When the (010) surface of Y4Ga2O (P21/m) is calculated with DFT-r2SCAN, the work function is 2.41 eV. When the orthorhombic Ga₈Rh₃Y₃ (001) surface (Immm, no. 71) is calculated with DFT-r2SCAN, the work function is 3.99 eV. When the cubic AcB₆ (111) surface (Pm3̄m, no. 221) is calculated with DFT-r2SCAN, the work function is 3.36 eV. When the α-Ta₅Si₃ (211) surface is calculated with DFT-r2SCAN, the work function is 4.32 eV.